Computed values

With HSE06+D3(BJ), we obtain for CSe2 (carbon diselenide) in Cmce, no. 64 (P = 4 GPa) a calculated bandgap of 1.55 eV.
Calculations on cadmium germanium phosphide chalcopyrite (ε_biax = +3% in the (001) plane) with CHGNet 0.3.0 (machine-learned potential) yield a strain-induced change in total energy of 2.459 meV/atom and an average in-plane stress (tensile positive) of 0.532 GPa.
Calculations on CCl2F3I in Cmce (-1.2% uniaxial strain along [001]) with r²SCAN+D3(BJ) yield a longest center-to-vertex distance in the F coordination polyhedron of 1.317 Å and a mean ε_trans of 0.398 %.
With PET-OMAD-S (machine-learned potential), we obtain for Al3N2As in Cmc2_1, no. 36 (ε_biax = +1.5% in the (001) plane) a volume of 13.7 Å³/atom.